Calculated properties

[PBE0-D3(BJ) on r2SCAN+rVV10 geometries] amorphous Si₅₂N₅₆H₁₆ (a model of Si-rich SiN:H at 13 at.% H concentration), reaction Si-H + H2 → Si-H + H2 of one molecule with one Si-H bond, at one 1.5 Å bond picked for a low transition state, with the attacked Si bonded to 1 H, 1 N and 2 Si, and the leaving H to 1 Si (remark: the glass is a bond-switching model; a higher saddle may lie on the way): calculated zone-center band gap of the transition-state supercell = 3.52 eV
[r2SCAN ΔSCF on r2SCAN+rVV10 geometries] bare TiN(100), surface Ti atom (bonded to 5 N, and to F of the adsorbate; level with the adsorbate-free surface's top heavy atom; one of 4 alike) beside the adsorbed product of the step WF6 → WF5* + F*, coverage 0.86 per nm² (remark: its lab check passed, but had no case like this; the program warned about the relaxation's electronic state; its calibration, in a metal, may not carry over; the product may have lower forms): E_B(Ti 2p3/2) (E_F = 0, calibrated to one experimental line) = 454.93 eV
[RPBE on r2SCAN+rVV10 geometries] orthorhombic (Pca2_1) Hf₀.₅Zr₀.₅O₂(001) ferroelectric capacitor with Ti-terminated TiN(111) electrodes at zero bias, 8 cation planes thick, ordered alloy, rock-salt TiN strained to fit the film, abrupt single-domain model, polarization counted from cubic fluorite, with 1/2 N added for each outermost cation at its top interface (remark: not checked against measurements; a band edge is near the Fermi level in r2SCAN+rVV10, so carriers may spill into the film; electrons in the film probably pin an interface's barrier; such voltages were far off in lab checks, mostly with the wrong sign): V_built-in (top-electrode minus bottom-electrode electron barrier, zero electric displacement) = 0.14 V
[r²SCAN] monoclinic gallium(III) oxide, S incorporated on the O sublattice complexed with Li incorporated on the Ga sublattice (S_{O}–Li_{Ga}), charge -2, on the O site with 3 Ga at 1.84 to 1.94 Å and the Ga site with 4 O at 1.84 to 1.87 Å: average net Bader charge of 3 oxygen atoms at a distance of 3.9 Å from the defect centre = -1.31 e
[r²SCAN] zinc-blende gallium(III) arsenide (F-43m), Si incorporated on the As sublattice complexed with Mg incorporated on the Ga sublattice (Si_{As}–Mg_{Ga}), charge 0, atom: Ga with 1 Si at 2.38 Å and 3 As at 2.45 to 2.51 Å, 2.4 Å from the defect: Ga Bader charge q (ground state) = 0.49 e, change in Ga Bader charge relative to the perfect crystal = -0.18 e
[HSE06] diamond cubic silicon, interstitial F atom complexed with substitutional Pt (Fᵢ–Pt_{Si}), net spin 1 μB at charge 0 and 0 μB at charge -1, in a metastable form at charge -1 (remark: such energies were too low in their lab check): vertical photoionization energy for electron emission from charge state -1 = 0.31 eV, vertical photoluminescence energy for hole capture at charge -1 = 0.83 eV, vertical absorption energy for exciting a valence band electron to the defect at charge 0 = 1.11 eV
[RPBE//rev-vdW-DF2] reaction Si2H6* → 2 SiH3* on Si-terminated IrSi(011) (axes b < a < c) precovered with 2.5 CH2CHCH2 per nm², 1.57 nm² cell (remark: the path may rise further; only an estimate, as no saddle converged): activation barrier for the back reaction starting from separately adsorbed products = 2.99 eV
[HSE06 on r2SCAN geometries] amorphous oxide with a metal composition of In:Ga:Zn = 3:1:2, O atom (neighbours Ga at 1.83 Å (which has 4 O), In at 2.06 Å (6 O), In at 2.13 Å (4 O); 3.26 Å from the defect) at an O vacancy with one H 2.7 Å away (charge 0; as H on metal; the missing O was bonded to 1 In, 1 Ga and 2 Zn; the metals nearest to the vacant site are Ga at 1.7 Å, In at 2.0 Å, Zn at 2.8 Å, Zn at 3.0 Å and Zn at 3.0 Å) (remark: not checked against measurements; a learned potential made the glass; it may ionize in a larger cell; this form is never the stable one in HSE06): one-third of the trace of the ¹⁷O hyperfine tensor = -41.7 MHz, principal value of A(¹⁷O) with the smallest magnitude = -33.5 MHz, intermediate-magnitude principal value of the ¹⁷O hyperfine tensor = -33.7 MHz, ¹⁷O hyperfine tensor eigenvalue of greatest magnitude = -57.9 MHz
[r2SCAN+rVV10] AlMe2(OiPr) adsorbed on a free monolayer of WS2, coverage 0.72 per nm², intact (remark: not checked against measurements; counts from the monomer, though the vapour can be largely dimers): adsorption energy (negative if bound) = -0.67 eV
[r²SCAN] a-Ga-Zn-O (cation ratio Ga:Zn = 5:1), O atom (bonded to 3 Ga; 2.63 Å from the defect) at an O vacancy holding one H (charge +1; as H on metal; the missing O was bonded to 3 Ga; nearest metals Ga at 1.7 Å, Ga at 1.8 Å, Ga at 2.6 Å, Ga at 3.3 Å and Ga at 3.4 Å) (remark: not checked against measurements; a learned potential made the glass; includes a lasting rearrangement of the glass; without the cell's charged background, about 0.2 eV higher per unit of positive charge; with the core hole its sign may differ): ΔE_B(O 1s, initial state) with respect to the pristine-film O average = 0.26 eV, initial-state chemical shift of the O 1s XPS binding energy from the same atom's defect-free value = 0.28 eV
[rev-vdW-DF2] the reaction CH3OH* → CH3O* + H* on Mo(110) precovered with 1.8 CH2CHCHCH2 per nm², 1.12 nm² cell (remark: this method missed its lab check on clean surfaces' barriers; the layer has a lower arrangement that the search missed; any barrier to entering the layer is left out): transition-state energy relative to the gas-phase reactant = -0.64 eV
[HISS] O vacancy with added S near the amorphous Al₂O₃/amorphous InGaZnO₄ interface, 2.4 Å into the amorphous InGaZnO4 from interface 1 (remark: one site in one model; a nearby site is lower; a lower state of another sort isn't counted; a lower structure may be missing; the passivant doesn't stay bonded at the defect; includes a wider rearrangement of the stack; an unsure charge correction; not checked against measurements): S binding energy with E_F at the valence band edge of a-InGaZnO₄ (free-atom reference, positive = bound) = 13.23 eV, energy gain on capture of a free S atom (positive if bound), Fermi level at the centre of the a-InGaZnO₄ gap = 6.13 eV
[r2SCAN-D4/SMD//B3LYP-D4] aqueous HF/HCl etching of the Si-O bond of Si(OH)F₂-OH, 3 further explicit waters, etchant at 1 mol/L, its parts already together, associative path (remark: this method missed its lab check): ΔG‡(25 °C, largest rise from reactants or any earlier minimum) = 37.4 kJ/mol, log₁₀(k_TST/s⁻¹) per bond (25 °C, [preassociated etchant] = 1 M) = 6.2
[HSE06 on r2SCAN geometries] amorphous In-Ga-Zn oxide (In:Ga:Zn = 2:1:3), Zn atom (bonded to 4 O at 1.97 to 2.02 Å), defect-free, quenched sample 5 (remark: such values missed their lab check; a learned potential made the glass; the sign means little, as η is near 1): nuclear quadrupole coupling constant C_Q of ⁶⁷Zn = 12.0 MHz
[r2SCAN on r2SCAN+rVV10 geometries] α-cristobalite SiO2(101) with 4.9 single silanols per nm², N atom (in C6H18N3Ta; bonded to 2 C and Ta; one of 3 alike) of the adsorbed product of the step O-Ta(NMe2)4* + H → O-Ta(NMe2)3* + HNMe2 (earlier: Ta(NMe2)5 binds at O-H and loses NMe2 as HNMe2), coverage 0.61 per nm² (remark: the product may have lower forms): ground-state q_Bader(N) = -1.25 e, q_Bader(N) with the core hole (hole charge included) = -1.19 e, screening electrons gained by the adsorbate with the core hole (Bader count, which overstates charge transfer) = 0.12, range of initial-state N 1s core-level shifts among like atoms (max − min) = 0.25 eV
[optB88-vdW on rev-vdW-DF2 geometries] (111) face of bare rhodium, ordered monolayer of the amine C10H6F17N (R-NH2 → RNH2*, R = 1H,1H,2H,2H-perfluorodecyl), 2.3 molecules per nm², 1 per cell (remark: not checked against measurements; noisy by about 0.05 eV): WF of the uncoated surface = 5.47 eV
[r2SCAN ΔSCF on HSE06 geometries] SiO₂ on (111) silicon (model 2), O atom (bonded to 2 Si at 1.61 to 1.66 Å with an angle of 140°; 3.8 Å from the defect's centre; at the interface) at a Si dangling bond (backed by three Si, a centre of the Pb family) (charge 0; spin moment 1 μB; 1.6 Å into the Si from the interface) in a stack (remark: atoms' shifts narrowly missed their lab check; one small model of the interface; the mean of any spin-split line): E_B(O 1s, with defect) − E_B(O 1s, same atom without defect) = -0.01 eV
[optB88-vdW//rev-vdW-DF2] surface reaction WF₆* + Al* ⟶ WF₅* + AlF* on the W(110) slab (remark: this method puts whole depositions too far uphill; an adsorbed state has a lower form, perhaps behind a barrier): ΔE_rxn (species adsorbed separately) = -2.67 eV
[rev-vdW-DF2] CH₃CH₂OH(ads) → CH₃CHOH(ads) + H(ads) on Ir(111) at a CH₂CHCH₂ precoverage of 2.9 nm⁻², 1.03 nm² cell (remark: this method missed its lab check on clean surfaces' barriers): intrinsic activation energy of the surface step, from the adsorbed reactant = 0.84 eV, activation barrier for the back reaction starting from separately adsorbed products = 1.08 eV
[LDA] polar o-ZrO₂ with 12.5% of the cations replaced by Ga and 3.12% of the O sites left vacant as compensation, clamped to the polar phase's (001) plane at +2% biaxial strain, in its own lowest orientation, one quasi-random Zr28Ga4O62 cell (remark: not checked against measurements; the best-oriented polar phase is strongly distorted): smallest of the three pseudocubic lattice parameters = 4.939 Å, intermediate-length cell edge in the pseudocubic setting = 5.103 Å, longest pseudocubic axis = 5.295 Å
[RPBE] tetragonal TiAl (titanium aluminide) (P4/mmm), L10 structure, in uniaxial strain normal to (110), lateral lattice held (remark: past the first instability in r2SCAN): σ_true (tension, ε = 30%) = 18.0 GPa, σ_true (tension, ε = 33%) = 17.9 GPa, σ_true (tension, ε = 36%) = 17.8 GPa, σ_true (tension, ε = 39%) = 17.7 GPa, σ_true (tension, ε = 42%) = 17.7 GPa
[RPBE//rev-vdW-DF2] the reaction Co(tmeda)Cl2* → CoCl2* + tmeda* on Si-terminated CoSi2(111) precovered with 5.4 CH3 per nm², 1.49 nm² cell, tmeda: tetramethylethylenediamine (remark: the surface itself rearranges; any barrier to entering the layer is left out; DFT didn't follow the whole path): transition-state energy relative to the gas-phase reactant = 1.23 eV
[optB86b-vdW on r2SCAN geometries] tetragonal Ru₂Al₃ (I4/mmm), Mo impurity, rich limits set by the pure elements or spontaneous vacancies, ignoring other compounds (remark: the same calculation in r2SCAN missed its lab check; this route is in doubt): equilibrium activation energy Q for diffusion via Ru vacancies in the Ru-rich limit, measured from its lowest-energy site = 7.02 eV, equilibrium activation energy for diffusion by the Ru vacancy mechanism, relative to its most stable site (Al-rich limit) = 3.51 eV
[r²SCAN] cubic Ge (germanium) (Fd-3m), substitutional Cu on the Ge site at the 90° Shockley partial dislocation, Burgers vector 1/6⟨112⟩, line along ⟨110⟩, glide plane (111), core structure: glide set, with the single-period reconstruction, one defect per 16.1 Å of line (remark: this method missed its lab check in Si; the clean core has a lower form, which was corrected for): segregation energy from the bulk (charge state -2) to the dislocation core (charge state -1), Fermi level at mid-gap, sign chosen so that positive means attraction = 1.16 eV, binding energy to the dislocation in charge state -1 (positive = attractive) = 1.08 eV
[r2SCAN+rVV10 on r2SCAN geometries] an extra Ir atom in amorphous La2Hf2O7, charge +1, Fermi level at mid-gap, mean over cells' lowest sites (remark: not checked against measurements; a learned potential made the glass): incorporation energy with respect to bulk Ir = 2.50 eV, solution energy relative to a free iridium atom = -5.08 eV
[r2SCAN+rVV10 on rescaled rev-vdW-DF2 geometries] substitutional Pd impurity at a lattice site 2.4 Å beneath the (111) surface of Al (remark: the same calculation in rev-vdW-DF2 missed its lab check on pure metals): substitution energy of Pd for Al relative to bulk Pd and bulk Al = -1.41 eV, E_segr from a like site at 4.7 Å depth to this site (negative if exothermic) = 0.02 eV
[r2SCAN+rVV10] a shorted capacitor of wurtzite Al0.67Sc0.33N (0001) between Ru(0001) electrodes, 8 cation planes thick, ordered alloy with zigzag chains of the rarer cation, hcp Ru strained to fit the film, abrupt single-domain model, with 1/3 N added for each outermost cation at its top interface, polarized away from the top interface, at the interface that the polarization points away from (remark: not checked against measurements): Al(film)–Ru(electrode) contacts per unit interface area = 9.6 per nm², shortest Al(film)–Ru(electrode) distance = 2.92 Å, average length of interfacial contacts between Al atoms of the film and Ru atoms of the electrode = 3.05 Å
[DD-PBE0 on HSE06 geometries] bixbyite indium(III) oxide, N incorporated on the O sublattice complexed with Mo incorporated on the In sublattice (N_{O}–Mo_{In}), charge +1, spin 1/2, on the In site with 6 O at a mean 2.19 Å, about C1 symmetry, nucleus: In with 6 O at 2.12 to 2.24 Å, 3.95 Å from the atom with the most spin: quadrupolar coupling constant C_Q of ¹¹⁵In = -123 MHz, local spin population from Voronoi analysis = 0.003 electrons
[ωB97M-V//ωB97X-D3(BJ)] gas-phase dissociative ionization e⁻ + BMe2(Me-amd) → BMe2 + Me-amd⁺ (rearranged) + 2 e⁻, Me-amd: N,N'-dimethylacetamidinato (remark: not checked against measurements): 0 K thermochemical limit for the reaction = 13.33 eV
[harmonic transition-state theory on rev-vdW-DF2] the reaction CH3N(CH2)CH3* → CH3N(CH2)CH2* + H* on Al/Cu-terminated θ-CuAl2(101) (remark: this method missed its lab check on barriers): log10 of the forward rate coefficient in s⁻¹ at 200 °C = 3.7, log10 of the forward rate coefficient in s⁻¹ at 300 °C = 5.5, log10 of the forward rate coefficient in s⁻¹ at 400 °C = 6.8, base-10 logarithm of the per-site reverse rate constant in s⁻¹ at 300 °C and unit coverages = 8.6
[PBEsol] hexagonal Co (cobalt) (P6₃/mmc), (0001) cleavage through a layer of substitutional Ca on Co sites, 4.78 Ca per nm² or 1 per 4 primitive cells of the plane, neutral cell, cut between atomic planes 1.98 Å apart (remark: not checked against measurements): energy per unit cross-sectional area to cleave into two relaxed surfaces = 2.04 J m-2
[PBEsol on HSE06 geometries] monoclinic InGaZnO₄ (IGZO) (P2/m), Re incorporated on the Ga sublattice (Re_{Ga}), Ga and Zn ordered in rows, charge +1, spin 3/2, about C1 symmetry, nucleus: Ga with 5 O at 1.85 to 2.21 Å, 3.5 Å from the atom with the most spin: e²qQ/h for ⁶⁹Ga = 11.8 MHz, local spin population from Voronoi analysis = 0.025 electrons